Pt2NiCu5 in C2/m by PBEsol → mean distance from the Pt site to its 14 nearest neighbours 2.708 Å